Computed values

When C2H8CdI2N4Te2 [P21/c] is calculated with DD-RSH-CAM, the calculated minimum direct band gap is 4.217 eV.
We ran DFT-r2SCAN on ScAl3N4 [R3m] and found that its calculated minimum direct band gap is 3.657 eV.
We ran DFT-HSE06 on BaSc₂S₄O₁₂ [P1̄, triclinic] and found that its calculated minimum direct band gap is 5.316 eV.
When C18H4F4N4O4 [P-1] is calculated with r2SCAN+D3(BJ), the calculated minimum direct band gap is 2.048 eV.
When W₃Se₂Te₄ [P6̄m2, hexagonal] (in the V₃Se₂Te₄ lattice) is calculated with HISS, the calculated minimum direct band gap is 0.396 eV.
We ran DFT (LDA) on C10H4Br2N4S4 [P21/c] (at 3 GPa) and found that its calculated minimum direct band gap is 1.209 eV.
When CaLaAuSSe₂ [Cmcm, orthorhombic] (at 4 GPa) is calculated with M08-SO, the calculated minimum direct band gap is 4.075 eV.
We ran DFT-r2SCAN on CdSbSe₂I [C2/m, monoclinic] and found that its calculated minimum direct band gap is 1.438 eV.
We ran r2SCAN+D4 on MgCd₃S₂Se₂ [R3m, rhombohedral] (+3% biaxial (0001) strain at constant perpendicular cell length) and found that its calculated minimum direct band gap is 0.842 eV.
We ran PBEsol+U on KLaTi₂O₆ [Amm2, orthorhombic] (relaxed from orthorhombic Amm2) and found that its calculated minimum direct band gap is 2.540 eV.
When CuNb₁₃O₃₃ [C2/m, monoclinic] (+4.5% biaxial (100) strain at constant perpendicular cell length) is calculated with CAM-B3LYP (remark: doubtful: the k-mesh, or the interpolation on it, may be too coarse), the calculated minimum direct band gap is 6.037 eV.
We ran DFT-r2SCAN on Mg₃BeZn₂S₆ [Cm, monoclinic] and found that its calculated minimum direct band gap is 3.711 eV.
When W2Mo2SSe7 [P3m1] (+1.5% biaxial strain in the (0001) plane, other dimensions held) is calculated with HSE06@PBE, the calculated minimum direct band gap is 1.024 eV.
When Ca6Si2NF [Fm-3m] is calculated with DFT-HSE06, the calculated minimum direct band gap is 0.690 eV.
We ran r2SCANh on BiAsO4 [I41/a] and found that its calculated minimum direct band gap is 4.449 eV.
When GaAl₄PAs₄ [Imm2, orthorhombic] is calculated with DFT-HSE06, the calculated minimum direct band gap is 2.209 eV.
We ran GW (G₀W₀@r2SCAN) on Ta₃NbO₁₀ [Cm, monoclinic] ((001) in-plane biaxial strain of +1.6%) and found that its calculated minimum direct band gap is 3.077 eV.
We ran DD-r2SCANH on CsTaF₆ [R3̄m, rhombohedral] (in the RbTaF₆ lattice) and found that its calculated minimum direct band gap is 12.13 eV and its median photon energy of the optical transitions is 18.74 eV.
We ran DFT-HSE06 on AlB₄N₅ [I4̄, tetragonal] and found that its calculated minimum direct band gap is 6.127 eV.
When Kr [Fm-3m] is calculated with PBEsol+D3(BJ), the calculated minimum direct band gap is 7.154 eV. Experimentally, Kr (solid, Fm-3m) has a band gap of 11.7 eV (from Wannier series limit, n=2 and 3 lines, optical exciton series).
When C18H10Cl2O2S2 [P21/c] is calculated with rVV10, the calculated minimum direct band gap is 1.105 eV.
When RbLiHgTe₂ [I4̄m2, tetragonal] is calculated with LC-ωPBE, the calculated minimum direct band gap is 5.831 eV.
When B₂ClBr₅ [Pm, monoclinic] is calculated with HSE06+D3, the calculated minimum direct band gap is 5.358 eV.
When Pb₄H₆Cl₁₀Si₄ [P1̄, triclinic] is calculated with B3PW91, the calculated minimum direct band gap is 3.386 eV.